First-principles data

Crystal  Symmetry  Case  Functional  Remark  Density of states within about 0.4 eV of the Fermi level [states/eV per atom]
AuTa5S  F-43m, No. 216  -  optB88-vdW  -  0.593
PtSnNbSe2S4  -  isolated sheet  optB88-vdW  doubtful  0.406
SnSi3C2Ge2  P3m1  neutral Ge vacancy (site 1 of 2), 32-atom cell  GGA-PBE  doubtful  0.177
ScAlAs2  R-3m  -  optB86b-vdW  -  0.224